DFT results

Within r2SCAN+rVV10, the (111) face of L12 TiNi3 (Pm-3m) (t_film = 6.2 Å) is found to have a density of states N(E) averaged over approximately EF ± 0.2 eV of 0.925 states/eV per atom. A two-dimensional (2D) nanosheet of Hf2Sn2Se3STe4 was studied in DFT-PBE, where its work function φ equals 5.49 eV. Within DFT-PBE, silver substituting for mercury in HgMnO3 (Pm-3m) (12.5% Ag doping) (remark: doubtful) is found to have a density of states N(E) averaged over approximately EF ± 0.4 eV of 0.392 states/eV per atom and a spin polarization near EF of 61.67 %. Within DFT-PBEsol, BaSrHfTiO6 (Pmm2) is found to have an average volume per atom of 13.2 Å^3/atom.